Formula	Space group	Case	Functional	Remark	ΔE_f relative to the most stable N site (Al-rich limit set by E_f = 0 for a native defect) [eV]	ΔE_f relative to the most stable N site (Ni-rich limit set by E_f = 0 for a native defect) [eV]	Defect formation energy relative to the lowest-energy N site, with chemical potentials halfway between their extremes [eV]
intermetallic Al₃Ni	Pnma	complex formed by a nitrogen interstitial defect and an aluminum vacancy, aluminum vacancy on the 8d site	r2SCAN meta-GGA	not checked against measurements; a lower pair with a displaced host atom isn't counted; only metastable, as the same atoms are lower as a pair	2.83	1.37	1.70